Simulation summary

| Compound | Space group | System | Functional | on-site IFC of W (softest axis) [eV/Å²] | W self-force constant in the principal direction of intermediate stiffness [eV/Å²] | Maximum principal value of the onsite force-constant tensor Φ_ii of the tungsten atom [eV/Å²] |
|---|---|---|---|---|---|---|
| 4H-SiC | P63mc | W on C's site, 4H polytype, hexagonal (h) C site, neutral, W relaxed off the site, like an interstitial beside a vacancy | r2SCAN | 21.7 | 35.6 | 42.0 |